## Gd3N2S (space group P-3m1)
r²SCAN results
elastic shear modulus: 87 GPa
Young modulus: 214 GPa